DFT results

Task: estimate the r2SCAN result for Nb1 Ru5 Sc4 (space group P4/mmm).
Answer: mean Bader charge (Sc) 1.49 e, mean Bader charge (Nb) 1.25 e and mean Bader charge (Ru) -1.44 e